DFT results

Cd3 Mn1 Se4 (space group P$\bar{4}$2m, tetragonal), at the lattice parameters of MnHg$_3$Se$_4$ by DFT-PBEsol → calculated band-gap energy 0.57 eV
I4 K2 Rb1 Tl1 (space group P2/m, monoclinic) by DD-RSH-CAM → calculated lowest direct bandgap 5.513 eV
ordered Ba$_{0.25}$Sr$_{0.5}$Ca$_{0.25}$Se (space group P2/m, monoclinic), at the lattice parameters of BaSr$_2$CaTe$_4$ by DFT (r2SCAN) → average nearest-neighbour interatomic distance 3.337 Å, average nearest-neighbor distance at the 6-coordinate Se site 3.365 Å
Pt1 Ta1 (space group Pmma, orthorhombic) by TM → density of states within about 0.2 eV of the Fermi energy 0.790 states/eV per atom, mean Fermi speed 3.966 10⁵ m/s
Mg2 Sc1 Sn1 (space group P4/mmm, tetragonal), -1.2% isotropic strain within the (001) plane by CHGNet 0.3.0 (machine-learned potential) → min. optical phonon freq. at Γ (imag. as negative) 34.99 cm^-1
YNbO4 (space group Cmcm) by DFT (r2SCAN) → heat of formation -3.29 eV/atom
Cu3 Nb1 Ta1 Ti3 (space group P4mm, tetragonal) by PET-OMAD-S (machine-learned potential) → volume per atom 14.9 A^3/atom
ordered InP$_{0.25}$As$_{0.5}$Sb$_{0.25}$ (space group P$\bar{4}$m2, tetragonal) by DFT (LDA) → B$_0$ 60 GPa
CaCu4P2 (space group R-3m), +0.5% biaxial strain in the (0001) plane by DFT-PBEsol → min. optical phonon freq. at Γ (imag. as negative) 89.35 cm^-1
Ba2 O6 S1 Sr1 (space group Fm$\bar{3}$m, cubic) by DFT (r2SCAN) → crystallographic density D$_x$ 5.943 g cm⁻³, average nearest-neighbour interatomic distance 2.009 Å, cell parameter a 8.183 Å, average nearest-neighbor distance at the 6-coordinate S site 1.695 Å
Ga1 In2 N1 Sb2 (space group P3m1, trigonal), +1.5% isotropic strain within the (11$\bar{2}$0) plane by DFT (r2SCAN) → volume per atom 26.4 A^3/atom
N3 Y1 Zr2 (space group I4/mmm, tetragonal), +0.5% isotropic strain within the (001) plane by AM05 → density of states within about 0.2 eV of the Fermi energy 0.269 states/eV per atom, energy relative to the unstrained structure 0.877 meV/atom, ⟨σ$_∥$⟩ (tension positive) 2.639 GPa
ordered Hf$_{0.5}$Ti$_{0.5}$GeO$_4$ (space group Cmm2, orthorhombic) by DFT (r2SCAN) → min. optical phonon freq. at Γ (imag. as negative) 82.44 cm^-1, lattice thermal conductivity at room temperature, averaged over x, y and z 7.862 W m⁻¹ K⁻¹, lattice thermal conductivity (κ$_{xx}$ + κ$_{yy}$ + κ$_{zz}$)/3 at room temperature with one isotope per element 7.914 W m⁻¹ K⁻¹
Ag2 As1 Bi1 O6 (space group C2, monoclinic), uniaxial [100] strain of +2.4% by optPBE-vdW → volume per atom 14.4 A^3/atom
Au3 Sc4 Tl1 (space group R$\bar{3}$m, rhombohedral), at 3 GPa by DFT (LDA) → density of states within about 0.2 eV of the Fermi energy 0.882 states/eV per atom
Cl4 I2 K2 Te1 (space group I4/m, tetragonal) by DFT-PBEsol → static dielectric constant 8.8
W3MoN4 (space group Pm) by r²SCAN+SOC → density of states within about 0.2 eV of the Fermi energy 0.654 states/eV per atom
Ca2 Ni1 Rh3 (space group R$\bar{3}$m, rhombohedral), uniaxial [1$\bar{1}$00] strain of +1% by hybrid DFT (HSE06) → density of states within about 0.2 eV of the Fermi energy 0.568 states/eV per atom, energy relative to the unstrained structure 0.743 meV/atom, uniaxial tensile stress (negative in compression) 1.414 GPa
Rh1 Ru6 Ti1 (space group Fm$\bar{3}$m, cubic) by PET-OMat-S (machine-learned potential) → B$_0$ 256 GPa
Au3 H3 La3 P2 Sb1 (space group R3, rhombohedral) by DFT (r2SCAN) → CBM effective mass 0.23 mₑ
Au5 Pb1 (space group R32, rhombohedral) by hybrid DFT (HSE06) → volume per atom 19.1 A^3/atom
Nb5 Ta2 Ti1 (space group I4/mmm, tetragonal) by DFT-PBEsol → density of states within about 0.2 eV of the Fermi energy 1.547 states/eV per atom, Hill-averaged shear modulus G$_H$ 46.84 GPa, VRH Young's modulus 129.4 GPa, elastic modulus C$_{11}$ 255.8 GPa, elastic modulus C$_{12}$ 144.7 GPa, elastic modulus C$_{13}$ 143.2 GPa
ordered In$_{0.25}$Al$_{0.75}$As (space group Amm2, orthorhombic) by DFT-PBEsol → volume per atom 24.1 A^3/atom
B2PAs (space group I-42d), -4.5% uniaxial strain along [110] by PBEsol+D3 → energy relative to the unstrained structure 30.69 meV/atom, uniaxial tensile stress (negative in compression) -17.87 GPa